Q: What does HSE06 give for a (100) film of Rb2AuCuTe2 (about 8 Å thick (on the ordered crystal's own axes))?
A: The ionization potential is 4.1 eV.

Q: What does r2SCAN+rVV10 give for a free-standing 2D crystal of monoclinic SnZrSe4 (space group P2_1/m) (2 layers thick)?
A: The ionization potential is 6.2 eV.

Task: estimate the r2SCAN result for a thin (001)-oriented layer of Sn2CaTe3 (thickness ≈ 13 Å, indexed as {110} in the underlying cubic cell, S substituted for the outermost Te).
Answer: ionization potential 5.1 eV

Task: estimate the r2SCAN+D4 result for the (10-10) surface of Sr2CaO3 (space group P-3m1) (9.2 Å film).
Answer: ionization potential 3.2 eV